DFT results

When a Zn atom (bonded to 4 O at 1.89 to 2.03 Å) (the higher in coupling of 2 such) in amorphous indium gallium zinc oxide with an atomic ratio of In:Ga:Zn = 1:3:6 (quenched sample no. 3, free of defects) is calculated with LAK on r2SCAN geometries (remark: such values missed their lab check; a learned potential made the glass), the ⁶⁷Zn C_Q is -19.6 MHz. We ran HSE06 on interstitial nitrogen in alpha-GaN (charge +2, spin 1/2, about C1 symmetry, nucleus: N with 4 Ga at 1.88 to 1.96 Å, 3.69 Å from the atom with the most spin) and found that its Np↑ − Np↓ in the atom's PAW sphere is 0.017 electrons. We ran r2SCAN+rVV10 on the reaction Ru(dmbd)(CO)3 → C9H9O3Ru* + H* (by C-H scission; Ru(dmbd)(CO)3 = tricarbonyl(2,3-dimethylbutadiene)ruthenium) on amorphous WO3 with 4.1 OH/nm² (model of the native oxide on W) (lateral cell area: 1.46 nm²) (remark: one patch of a glass that a learned potential made) and found that its bond distance of the new H-O bond in the final state is 0.98 Å and its bond distance of the new C-W bond in the final state is 2.12 Å. We ran HSE06 on a molecule of O2 occupying an interstice in an amorphous oxide of In and Zn in the atomic ratio 5:1 (site: beside a void, form at q = 0: triplet O2, metal bonds: none on either O, EC − EF = 0 eV, reference: O2(g)) (remark: a learned potential made the glass; not checked against measurements, and a related check on crystals missed; without dispersion; one site in one model) and found that its E_f (q = 0) is 0.66 eV and its E_f (q = -1) is 0.64 eV. We ran ωB97X-D3(BJ) on the gas-phase insertion transition state [PtCl2(CO)2···SiF2]‡ leading to Pt(SiClF2)Cl(CO)2 (singlet PES) and found that its distance between the Pt and Cl atoms of the bond being broken is 2.41 Å, its Pt–Cl Mayer BO (bond being broken) is 0.58, its Pt-Si distance (forming bond) is 2.66 Å, its Pt–Si Mayer bond order (forming bond) is 0.33, its Si-Cl distance (forming bond) is 2.61 Å and its Si–Cl Mayer bond order (forming bond) is 0.40. When an N atom (bonded to 2 Si and 3 Ti of the surface) of reacted NF3 (split into N (on Si and Ti), F (on Si) and 2 × F (on Ti)) on bare C54-TiSi2(001) (coverage 0.64 per nm²) is calculated with r2SCAN on r2SCAN+rVV10 geometries (remark: the thin slab distorts; the surface is metastable, as it has a lower form; other products may be lower), the initial-state Bader charge of N (no core hole) is -2.20 e, the Bader charge of N with the core hole (hole charge included) is -1.73 e and the Bader electrons gained by the adsorbate upon core-hole creation (overestimates the charge transfer) is 0.54. We ran PBEsol on HSE06 geometries on a vacancy of La in hexagonal La2O3 (P-3m1) (charge 0, spin 1/2, about C1 symmetry, nucleus: O with 1 O at 1.33 Å and 5 La at 2.78 to 2.91 Å, 1.33 Å from the atom with the most spin) (remark: a lower, rearranged state exists; the state is in doubt; the sign means little, as η is near 1) and found that its nuclear quadrupole coupling constant of ¹⁷O is -13.1 MHz. When an ordered monolayer of the thiol C4H10S (R-SH → RS* + ½ H2, R = butyl) on (111) face of bare silver (molecular coverage 4.63 nm⁻², 1 per periodic cell) is calculated with optB88-vdW on rev-vdW-DF2 geometries (remark: not checked against measurements; without the metal adatoms that real thiolates bind), the ΔE_rxn per molecule (vs uncoated surface + gas, negative if favourable) is -1.11 eV. We ran RPBE on Os on Ni(111) in pseudomorphic registry (remark: the same calculation in r2SCAN+rVV10 missed its lab check on wetting) and found that its energy per atom to add ML 2, referenced to strain-free bulk metal is 0.87 eV, its energy per atom to add ML 3, referenced to strain-free bulk metal is 0.94 eV and its energy per atom to bury the first monolayer beneath the top substrate layer is 0.00 eV. We ran r2SCAN on a defect pair of substitutional nitrogen and substitutional arsenic in diamond-cubic Ge (experimental lattice constants, q = 0) and found that its average net Bader charge of 3 germanium atoms at a distance of 2.6 Å from the defect centre is 0.51 e, its average net Bader charge of 3 germanium atoms at a distance of 3.4 Å from the defect centre is 0.10 e, its average net Bader charge of 5 germanium atoms at a distance of 3.9 Å from the defect centre is -0.01 e and its average net Bader charge of 3 germanium atoms at a distance of 4.7 Å from the defect centre is -0.01 e. We ran PBE0-D3(BJ)/SMD//B3LYP-D4 on HCl-induced splitting of Ge(SiH3)(OH)2-SiH3 (SiGe model cluster) at its Ge–Si bond under aqueous conditions (adduct-free direct pathway, 1 M etchant as a preformed complex, 3 added explicit waters) (remark: this method missed its lab check; ωB97M-V's barriers for Ge and SiGe are far above those from measured etch rates) and found that its ΔG‡(25 °C, largest rise from reactants or any earlier minimum, incl. off-path) is 142.0 kJ mol⁻¹ and its log10 of the per-bond transition state theory rate in s⁻¹ at 25 °C with 1 M preformed etchant complex is -12.1. We ran B2GP-PLYP-D3(BJ)//ωB97X-D3(BJ) on the gas-phase dissociative electron attachment e⁻ + HCOF → FCO⁻ (much stretched) + H (remark: not checked against measurements) and found that its thermochemical onset at 0 K is 1.91 eV.